Simulation summary

* amorphous InGaZnO4 (cooled at 3 K/ps), In atom (bonded to 6 O; 2.53 Å from the defect) at interstitial H (charge +1; as a hydroxyl; nearest metals In at 2.5 Å, In at 2.7 Å, In at 2.7 Å, Zn at 2.7 Å and Ga at 2.7 Å): HSE06 on r2SCAN geometries (remark: such values missed their lab check, which had only other elements; a learned potential made the glass) C_Q(¹¹⁵In) 216 MHz
* amorphous In-Zn oxide (In:Zn = 5:1), In atom (bonded to 6 O; 3.90 Å from the defect) at an O vacancy (charge +2; the missing O was bonded to 4 In and 1 Zn; nearest metals Zn at 2.2 Å, In at 2.5 Å, In at 2.6 Å, In at 2.7 Å and In at 2.8 Å): r2SCAN meta-GGA (remark: such values missed their lab check, which had only other elements; a learned potential made the glass) C_Q(¹¹⁵In) 195 MHz, electric field gradient asymmetry parameter 0.52
* amorphous In-Ga-O with In:Ga = 3:1, In atom (bonded to 6 O at 2.10 to 2.51 Å), defect-free, quenched sample 4: HSE06 on r2SCAN geometries (remark: such values missed their lab check, which had only other elements; a learned potential made the glass; the sign means little, as η is near 1) C_Q(¹¹⁵In) -172 MHz
* a-InGaZnO (In:Ga:Zn = 5:1:3), In atom (with a share of the trapped electrons; neighbours O at 2.06, 2.17, 2.30 and 2.39 Å; nearest metal In at 2.92 Å; 1.68 Å from the defect) at an O vacancy (charge 0; the missing O was bonded to 3 In and 1 Zn; nearest metals In at 1.7 Å, In at 1.8 Å, In at 2.7 Å, Zn at 2.7 Å and In at 3.6 Å): HSE06 on r2SCAN geometries (remark: such values missed their lab check, which had only other elements; a learned potential made the glass; the sign means little, as η is near 1) C_Q(¹¹⁵In) 256 MHz, electric field gradient asymmetry parameter 0.97
* amorphous In-Ga-Zn oxide (In:Ga:Zn = 4:2:3), In atom (with a share of the trapped electrons; neighbours O at 2.24, 2.24, 2.26 and 2.32 Å; nearest metal Zn at 2.72 Å; 2.08 Å from the defect) at an O vacancy (charge 0; the missing O was bonded to 3 In and 1 Zn; nearest metals Zn at 1.8 Å, In at 2.1 Å, In at 2.6 Å, In at 2.7 Å and Ga at 3.1 Å): HSE06 on r2SCAN geometries (remark: such values missed their lab check, which had only other elements; a learned potential made the glass) C_Q(¹¹⁵In) -297 MHz, electric field gradient asymmetry parameter 0.43
* amorphous In-Ga oxide (In:Ga = 2:1), In atom (neighbours O at 2.11, 2.17, 2.23, 2.26, 2.38 and 2.61 Å; H at 1.86 Å; nearest metal Ga at 3.00 Å; 1.86 Å from the defect) at an O vacancy holding one H (charge -1; as H on metal; the missing O was bonded to 2 In and 1 Ga; nearest metals In at 1.4 Å, In at 1.9 Å, Ga at 2.2 Å, In at 3.4 Å and In at 3.4 Å): r2SCAN meta-GGA (remark: such values missed their lab check, which had only other elements; a learned potential made the glass; metals trap two of the electrons, and in HSE06 such forms are almost never as stable as charge +1) C_Q(¹¹⁵In) 240 MHz, electric field gradient asymmetry parameter 0.75
* a-InGaZnO (In:Ga:Zn = 10:1:1), In atom (bonded to 5 O; 3.88 Å from the defect) at interstitial H (charge -1; as H on metal; nearest metals In at 1.9 Å, In at 2.3 Å, In at 2.9 Å, Ga at 3.1 Å and Ga at 3.4 Å): r2SCAN meta-GGA (remark: such values missed their lab check, which had only other elements; a learned potential made the glass; usually not the lowest form at this charge) C_Q(¹¹⁵In) -275 MHz, electric field gradient asymmetry parameter 0.41
* a-InGaZnO (In:Ga:Zn = 2:2:1), In atom (bonded to 5 O at 2.07 to 2.33 Å), defect-free, quenched sample 6: LAK on r2SCAN geometries (remark: such values missed their lab check, which had only other elements; a learned potential made the glass) C_Q(¹¹⁵In) -70 MHz
* In2O3 (amorphous), In atom (bonded to 5 O; 3.00 Å from the defect) at an O vacancy (charge 0; the missing O was bonded to 4 In; nearest metals In at 1.8 Å, In at 2.0 Å, In at 2.6 Å, In at 3.0 Å and In at 3.7 Å): HSE06 on r2SCAN geometries (remark: such values missed their lab check, which had only other elements; a learned potential made the glass; it may ionize in a larger cell) C_Q(¹¹⁵In) 319 MHz
* a-InGaZnO (In:Ga:Zn = 3:1:1), In atom (bonded to 6 O; 3.78 Å from the defect) at interstitial H (charge -1; as a hydroxyl; nearest metals Ga at 2.5 Å, In at 2.7 Å, In at 3.0 Å, In at 3.0 Å and In at 3.3 Å): r2SCAN meta-GGA (remark: such values missed their lab check, which had only other elements; a learned potential made the glass; it may ionize in a larger cell; metals trap two of the electrons, and in HSE06 such forms are almost never as stable as charge +1; includes a lasting rearrangement of the glass; the sign means little, as η is near 1) C_Q(¹¹⁵In) 212 MHz, electric field gradient asymmetry parameter 0.90
* amorphous In-Ga-O with In:Ga = 1:1, In atom (bonded to 7 O; 3.23 Å from the defect) at interstitial H (charge +1; as a hydroxyl; nearest metals Ga at 2.3 Å, Ga at 2.3 Å, Ga at 2.5 Å, Ga at 2.9 Å and In at 3.2 Å): HSE06 on r2SCAN geometries (remark: such values missed their lab check, which had only other elements; a learned potential made the glass) C_Q(¹¹⁵In) -241 MHz
* amorphous In-Ga-O with In:Ga = 1:2, In atom (bonded to 5 O at 2.06 to 2.23 Å), defect-free, quenched sample 1: HSE06 on r2SCAN geometries (remark: such values missed their lab check, which had only other elements; a learned potential made the glass) C_Q(¹¹⁵In) 279 MHz
* amorphous In-Ga-Zn oxide (In:Ga:Zn = 4:1:1), In atom (bonded to 5 O; 3.55 Å from the defect) at an O vacancy holding two H (charge +2; as one H on metal and a hydroxyl; the missing O was bonded to 2 In, 1 Ga and 1 Zn; nearest metals In at 1.6 Å, Ga at 2.4 Å, In at 2.5 Å, Zn at 2.8 Å and In at 3.7 Å): HSE06 on r2SCAN geometries (remark: such values missed their lab check, which had only other elements; a learned potential made the glass) C_Q(¹¹⁵In) 154 MHz
* a-InGaZnO (In:Ga:Zn = 1:1:2), In atom (bonded to 5 O; to 6 O without the defect; 2.78 Å from the defect) at an O vacancy holding two H (charge +2; as one H on metal and a hydroxyl; the missing O was bonded to 3 In and 1 Zn; nearest metals Zn at 1.9 Å, In at 2.0 Å, In at 2.3 Å, In at 2.9 Å and Zn at 3.7 Å): r2SCAN meta-GGA (remark: such values missed their lab check, which had only other elements; a learned potential made the glass) C_Q(¹¹⁵In) -124 MHz, electric field gradient asymmetry parameter 0.61
* amorphous In-Zn-O with In:Zn = 1:1, In atom (bonded to 6 O; 2.59 Å from the defect) at interstitial H (charge +1; as a hydroxyl; nearest metals In at 2.3 Å, Zn at 2.5 Å, In at 2.6 Å, In at 2.6 Å and In at 2.9 Å): HSE06 on r2SCAN geometries (remark: such values missed their lab check, which had only other elements; a learned potential made the glass) C_Q(¹¹⁵In) -203 MHz
* amorphous In-Ga-Zn oxide (In:Ga:Zn = 2:1:1), In atom (bonded to 5 O; to 4 O without the defect; 3.80 Å from the defect) at an O vacancy holding two H (charge +2; as one H on metal and a hydroxyl; the missing O was bonded to 3 In; nearest metals In at 1.9 Å, In at 2.1 Å, In at 2.3 Å, In at 3.1 Å and Ga at 3.3 Å): r2SCAN meta-GGA (remark: such values missed their lab check, which had only other elements; a learned potential made the glass) C_Q(¹¹⁵In) 131 MHz, electric field gradient asymmetry parameter 0.67